crystal & system & functional & remark & Gibbs free energy barrier at 25 °C (largest rise from the reactants or any preceding minimum) [kJ/mol] \\
\hline
the aqueous cleavage of the B-O bond of B(OH)F-OSi(OH)3 (a cluster model of borosilicate glass) by water (helped by H3PO4) & 3 further explicit waters, etchant at 1 mol/L, a second alternative to the lowest path found, associative path & r2SCAN-D4/SMD//B3LYP-D4 & this method missed its lab check & 54.2 \\